DFT results

According to r2SCAN, Ag₁₃Al₅ [No. 6] has a volume of 16.6 Å³/atom. According to r²SCAN+rVV10, NaC₃H₂O₃N₃·H₂O [No. 2] has an energy above hull of 5 meV/atom, a cohesive energy of 4.88 eV/atom and a density of 1.98 g/cm³. According to r²SCAN shifted to the HSE06 gap, Sb₆O₁₃ [No. 11] has an onset of direct absorption at 1 per μm of 3.80 eV, a theoretical onset above band gap of 0.94 eV, an onset of direct absorption at 10 per μm of 4.17 eV, a direct absorption at 589 nm of 0.00 per μm and an efficiency of an ideal solar cell 0.5 μm thick by direct absorption of 0.5 %. According to r2SCAN, Sr₂Ni₃PdSn₄ [No. 115] has a reflectance (450 nm) of 43 %, a reflectance (550 nm) of 50 %, a reflectance (633 nm) of 59 % and a reflectance (650 nm) of 60 %. At the r²SCAN+rVV10 level, Ba₇Bi₄O [No. 12] shows a theoretical least direct gap slope with log volume of -0.85 eV and a hydrostatic bulk modulus of 22.7 GPa. At the r2SCAN level, Sc₄CoNi₂Au [No. 166] shows a largest spin moment within a sphere of 1.41 μB. According to r²SCAN+rVV10, C₂₀H₂₆Cl₄F₂N₈P₄ [No. 2] has a hole mass (at 5° from [1−10]) of 4.9 m_e, a hole mass (at 11° from c) of 22 m_e and a hole mass (at 15° from [110]) of 36 m_e. According to r2SCAN, Sc₆SnAs₃P₂ [No. 12] has a mean Bader charge (Sc) of 1.65 e, a mean Bader charge (Sn) of -1.31 e, a mean Bader charge (As) of -1.67 e and a mean Bader charge (P) of -1.78 e.